Computed values

When Si3S7 [P-1] is calculated with r²SCAN+rVV10, the enthalpy of formation is -0.64 eV per atom.
When GaTiAsO6 [P21/c] is calculated with r²SCAN+rVV10, the enthalpy of formation is -2.26 eV per atom.
When ScCoBi7 [P63/mmc] is calculated with r²SCAN+rVV10, the enthalpy of formation is 0.05 eV per atom.
We ran r²SCAN on Ag3(PF6)Te [R-3] and found that its enthalpy of formation is -1.80 eV per atom.